{"formula": "quartz (O2Si)", "sg": "#154", "case": "P-vacancy pair (P_{Si}–Va_{O}), overall spin moment 0 μB when the defect charge is +1, 1 μB when it is 0, metastable arrangement when it is 0", "xc": "DD-r2SCAN", "mass-weighted displacement ΔQ between the charge states (+1/0) [amu^½ Å]": 6.69, "largest displacement of an atom between the charge states (+1/0) [Å]": 0.66}
{"formula": "beta-N4Si3", "sg": "#176", "case": "Pb at the Si position (Pb_{Si}), M_tot = 0 μ_B at q = 0, M_tot = 1 μ_B at q = -1", "xc": "DD-r2SCAN", "remark": "one charge is never the lowest (negative U)", "mass-weighted displacement ΔQ between the charge states (0/-1) [amu^½ Å]": 1.68, "largest displacement of an atom between the charge states (0/-1) [Å]": 0.17}
{"formula": "monoclinic HfO2", "sg": "#14", "case": "Pd at the Hf position (Pd_{Hf}), M_tot = 1 μ_B at q = +1, M_tot = 0 μ_B at q = 0", "xc": "DFT-HSE06", "mass-weighted displacement ΔQ between the charge states (+1/0) [amu^½ Å]": 3.12, "largest displacement of an atom between the charge states (+1/0) [Å]": 0.16}
{"formula": "wurtzite GaN", "sg": "P63mc", "case": "vacancy of Ga next to a vacancy of N, net spin 1 μB at charge +1 and 0 μB at charge 0", "xc": "DFT-HSE06", "mass-weighted displacement ΔQ between the charge states (+1/0) [amu^½ Å]": 1.75, "largest displacement of an atom between the charge states (+1/0) [Å]": 0.11}
{"formula": "zinc blende GeSi", "case": "Pd at the Si position (Pd_{Si}), atomically ordered alloy, net magnetization 0 μB/cell (q = 0), 1 μB/cell (q = -1)", "xc": "HISS", "remark": "the same atoms are lower as another defect; the spin is unsure", "mass-weighted displacement ΔQ between the charge states (0/-1) [amu^½ Å]": 4.99, "largest displacement of an atom between the charge states (0/-1) [Å]": 0.21}
{"formula": "Si", "case": "Sn-Si pair (Sn_{Si}–Si_{i}), overall spin moment 1 μB when the defect charge is +1, 0 μB when it is 0, metastable arrangement when it is +1", "xc": "HISS", "remark": "one charge is never the lowest (negative U); it has rearranged away from the named sites; the pair isn't bound at some charges", "mass-weighted displacement ΔQ between the charge states (+1/0) [amu^½ Å]": 9.08, "largest displacement of an atom between the charge states (+1/0) [Å]": 1.29}
{"formula": "hydrogen interstitial close to the amorphous Al2O3/amorphous InGa3Zn2O8 interface", "case": "d = 5.7 Å from interface 2 into a-Al2O3, bonding: 1 O (q = +1), 2 Al (q = -1)", "xc": "DFT-HSE06", "remark": "one site in one model; one charge is only metastable; this method missed its lab check; includes rebonding", "mass-weighted displacement ΔQ between the charge states (+1/0) [amu^½ Å]": 5.4}
{"formula": "oxygen interstitial close to the amorphous HfO2/amorphous InGaZnO4 interface", "case": "at a depth of 3.9 Å in amorphous HfO2 from interface 1, bonded to 3 Hf + 1 O for q = +2 and to 3 Hf for q = -2", "xc": "DFT-HSE06", "remark": "one site in one model; one charge is only metastable; the glass itself may hold the carrier; not converged with the cell's size; this method missed its lab check; includes rebonding", "mass-weighted displacement ΔQ between the charge states (0/-1) [amu^½ Å]": 35.6}
{"formula": "hydrogen interstitial close to the amorphous Al2O3/amorphous In3GaZn2O8 interface", "case": "on the a-In3GaZn2O8 side, 0.5 Å from interface 1, bonds: 1 O at charge +1, 1 Ga and 1 Zn at charge -1", "xc": "DFT-HSE06", "remark": "one site in one model; one charge is only metastable; this method missed its lab check; includes rebonding", "mass-weighted displacement ΔQ between the charge states (+1/0) [amu^½ Å]": 5.0}
{"formula": "corundum (Al2O3)", "case": "Fe at the Al position (Fe_{Al}), M_tot = 4 μ_B at q = -1, M_tot = 3 μ_B at q = -2", "xc": "DFT-r2SCAN", "mass-weighted displacement ΔQ between the charge states (-1/-2) [amu^½ Å]": 1.54, "largest displacement of an atom between the charge states (-1/-2) [Å]": 0.14}
{"formula": "model 2 of the a-SiO2/a-InGaZnO4 interface with a nearby oxygen vacancy", "case": "z = 2.9 Å into a-SiO2 (z = 0 at interface 1), bonding neighbors: 2 Si", "xc": "DFT-HSE06", "remark": "one site in one model; includes a wider rearrangement of the stack; the carrier is trapped on other atoms nearby; not converged with the cell's size; this method missed its lab check; includes rebonding", "mass-weighted displacement ΔQ between the charge states (+2/0) [amu^½ Å]": 12.6}
{"formula": "4H-CSi", "case": "C self-interstitial (C_{i}), M_tot = 1 μ_B at q = +1, M_tot = 2 μ_B at q = 0", "xc": "DD-r2SCAN", "remark": "the spin is unsure", "mass-weighted displacement ΔQ between the charge states (+1/0) [amu^½ Å]": 0.81, "largest displacement of an atom between the charge states (+1/0) [Å]": 0.07}